First-principles data

compound & symmetry & system & theory & remark & result \\
\hline
MgCd$_6$Se$_6$Te & R3m, #160 & neutral Te self-interstitial (Te$_{\mathrm{i}}$), 42-atom simulation cell & HSE06 & - & computed widest gap near the Fermi level 1.259 eV; computed gap between filled and empty levels 1.259 eV \\
1T'-TaTe$_2$ & C2/m, #12 & substitutional Sn on the Te site (Sn$_{\mathrm{Te}}$) (site 1 of 3), 5.56% Sn-doped & v2-sregTM & - & density of states within about 0.4 eV of the Fermi level 0.468 states/eV per atom \\
SrLaTi$_2$O$_6$ & P4/mmm, #123 & - & PBEsol & - & density of states within about 0.4 eV of the Fermi level 0.261 states/eV per atom \\
Bi$_2$S$_3$O$_{12}$ & C2/c, #15 & substitutional Ge on the Bi site (Ge$_{\mathrm{Bi}}$), 1/4 substitution & PBEsol & doubtful: differences from other cells or methods may come from unequal k-meshes, smearings or other settings & largest spin moment on one atom 0.205 μB \\
EuPt$_2$Si$_2$ & Fmmm, #69 & neutral antisite Si on the Pt sublattice (Si$_{\mathrm{Pt}}$), 30-atom supercell, referenced to the pure elements & PET-OMat-S (machine-learned potential) & - & defect formation energy 1.6 eV \\
YRu$_4$Sn$_6$ & I-42m, #121 & - & PBEsol & - & energy of formation -0.3 eV per atom \\
orthorhombic YAlO$_3$ & - & substitutional As on the Al site (As$_{\mathrm{Al}}$), 1/8 substitution & r²SCAN & - & substitution energy 7.9 eV \\
ordered BaMgSi$_{0.25}$Ge$_{0.75}$ & Pm, #6 & - & PBEsol & - & bulk modulus 37 GPa \\
La$_2$AgCu$_3$As$_4$ & P-4m2, #115 & neutral missing La atom (v$_{\mathrm{La}}$), 30-atom simulation cell & r2SCAN+D3(BJ)-ATM & - & density of states within about 0.4 eV of the Fermi level 0.269 states/eV per atom \\
4H-SiC & P6$_3$mc, #186 & substitutional Ag on the Si site (Ag$_{\mathrm{Si}}$) (site 1 of 2), 6.25% Ag-doped & PBEsol & - & largest spin moment on one atom 0.159 μB \\
(100) ordered LaP$_{0.8}$Sb$_{0.2}$ surface & C2/m, #12 & 6.2 Å thin film & r2SCAN+SOC & - & density of states within about 0.2 eV of the Fermi level 0.395 states/eV per atom \\
Hf$_5$AgSn$_3$ & P6$_3$/mcm, #193 & - & PBEsol & - & density of states within about 0.4 eV of the Fermi level 0.683 states/eV per atom \\
(10-10) ScAgTe$_2$ surface & P-3m1, #164 & 10.8 Å thin film & SOGGA & doubtful: it includes the strain energy of another functional's geometry & surface energy 0.5 J/m² \\
IrCoGe2 & Fm-3m & In substituting for Ge, 1 in 16 & r²SCAN & - & lattice constant a 6.055 Å; mean distance from the doped site to its 8 nearest neighbours 2.710 Å; change in volume per atom 1.236 % \\
Y$_2$Pt$_5$Cu$_5$ & Pmmm, #47 & neutral missing Pt atom (v$_{\mathrm{Pt}}$) (next to 4 Cu, 5 Pt and 3 Y), 24-atom simulation cell & v2-sregTM & - & density of states within about 0.4 eV of the Fermi level 0.378 states/eV per atom \\
LaYAuZn & P4mm & (110) surface, 10.2 Å film & HSE06 & doubtful: it includes the strain energy of another functional's geometry & surface energy 0.9 J/m² \\
FeN$_2$ & Pnnm, #58 & substitutional Zn on the Fe site (Zn$_{\mathrm{Fe}}$), 1/8 substitution & vdW-DF2 & - & substitution energy 0.8 eV \\
Y$_3$SnTe$_2$ & Immm, #71 & - & r2SCAN+SOC & doubtful: it includes the strain energy of another functional's geometry & energy of formation -1.4 eV per atom \\
Fe$_3$Ni$_7$ & C2/m, #12 & - & PBEsol & - & energy of formation -0.1 eV per atom \\
(11-20) MnMoP$_2$ surface & P6$_3$/mmc, #194 & 4.8 Å thin film & MACE-MPA-0 (machine-learned potential) & - & surface energy 1.9 J/m² \\
PbZnSeTe & P3m1, #156 & nanosheet, 3-layer stack & r2SCAN+rVV10 & doubtful & electron affinity 4.6 eV \\
ordered Hf$_{0.5}$Ti$_{1.5}$SiC$_3$ & P3m1, #156 & substitutional Ta on the Hf site (Ta$_{\mathrm{Hf}}$), 1/4 substitution & r²SCAN & - & computed widest gap near the Fermi level 0.875 eV; computed gap between filled and empty levels 0.000 eV \\
Ir$_2$Pt & I4/mmm, #139 & substitutional Ni on the Pt site (Ni$_{\mathrm{Pt}}$), 1/9 substitution & r2SCAN+rVV10 & - & substitution energy -0.1 eV \\
(110) Ta$_3$W$_4$Cr surface & P4/mmm, #123 & 4.5 Å thin film & HSE06 & - & computed band gap 0.0 eV \\